Computed values

amorphous phase of InGaZnO4 (3 K/ps quench), O atom (bonded to 1 Ga and 2 Zn; 3.33 Å from the defect) at an O vacancy holding one H (charge +1; as H on metal; the missing O was bonded to 2 In and 1 Ga; nearest metals Ga at 1.8 Å, In at 2.0 Å, In at 2.4 Å, Zn at 3.2 Å and Zn at 3.3 Å)
functional: HSE06 on r²SCAN geometries
remark: such values missed their lab check; a learned potential made the glass
C_Q(¹⁷O): 3.80 MHz